{"compound": "Ge₂TeSe", "system": "2D sheet", "method": "PET-OMat-S (machine-learned potential)", "energy of mixing from GeSe and GeTe as such sheets [meV/atom]": 9.331}
{"compound": "Ge4Te3Se", "system": "sheet", "method": "DFT-PBE", "energy of mixing from GeSe and GeTe as such sheets [meV/atom]": 6.180}
{"compound": "Ge₄TeSe₃", "system": "2D sheet", "method": "SCAN", "remark": "doubtful: it includes the strain energy of another functional's geometry", "energy of mixing from GeSe and GeTe as such sheets [meV/atom]": 7.936}